DFT results

Formula & Space group & Case & Functional & Remark & Result \\
\hline
(0001) Al₃Rh₂ surface & P3̄m1, No. 164 & 10.2 Å thick film & vdW-DF3-opt1 & - & work function 4.6 eV \\
Ag2F5 & C2/c & (100) surface, 13.5 Å film & rev-vdW-DF2 & doubtful: it includes the strain energy of another functional's geometry & surface energy 0.4 J/m2 \\
(112̄0) FeNi₆ surface & R3̄, No. 148 & 9.8 Å thick film & GGA-PBEsol & - & density of states within about 0.2 eV of the Fermi level 1.320 states/eV per atom; spin polarisation near the Fermi level -73.17 %; largest spin moment on one atom 2.860 μB \\
Al₂WZn & I4̄m2, No. 119 & neutral Zn_Al defect (site 2 of 2), 36-atom supercell & r²SCAN & - & mean outward shift of the defect site's first shell of neighbours -0.015 Å; largest shift of a host atom 0.066 Å \\
BaBr₂O₆ & C2/c, No. 15 & neutral V_Br defect, 36-atom supercell & HSE & - & computed widest gap near the Fermi level 3.406 eV; computed gap between filled and empty levels 3.406 eV; net spin moment of the cell 1 μB; largest spin moment on one atom 0.341 μB \\
cubic NiO & - & Au_Ni defect, 6.25% Au doping & r²SCAN & not the ground state & lattice constant a 4.227 Å; mean distance from the doped site to its 6 nearest neighbours 2.295 Å; change in volume per atom 2.741 % \\
Cu₂Ge₃O₈ & C2/m, No. 12 & - & HSE & not the ground state & shortest distance between two atoms 1.826 Å \\
PdNi2 & P-3m1 & (0001) surface, 12.4 Å film & GGA-PBEsol & - & net magnetic moment 0.5 μB/atom \\
(0001) Fe₆Ge₄Mg surface & R3̄m, No. 166 & 13.0 Å thick film & GGA-PBEsol & - & surface energy 1.6 J/m2 \\
NbNiSi & Pnma, No. 62 & - & r²SCAN & - & volume 13 Å³/atom \\
Ba2PdPH & P21/m & (010) surface, 8.8 Å film & r²SCAN & - & surface energy 0.5 J/m2 \\
(001) BiScZr₂ surface & Cmcm, No. 63 & 4.3 Å thick film & GGA-PBEsol & - & surface energy 1.4 J/m2 \\
(010) La₅RuSn₂ surface & Pbam, No. 55 & 6.2 Å thick film & PET-OMat-S (machine-learned potential) & - & surface energy 0.7 J/m2 \\
Al₅AsN₄ & Cm, No. 8 & Se_N defect (site 1 of 2), site fraction 1/12 & r²SCAN & - & lattice constant a 5.586 Å; lattice constant b 17.56 Å; lattice constant c 3.198 Å; mean distance from the doped site to its 4 nearest neighbours 2.379 Å; change in volume per atom 6.244 % \\
BiMg₂Pd & P4/mmm, No. 123 & - & r²SCAN+SOC & - & density of states within about 0.4 eV of the Fermi level 0.351 states/eV per atom \\
GaMoO4F & P4/nmm & (100) surface, 13.6 Å film & GGA-PBEsol & - & ionization energy 8.1 eV \\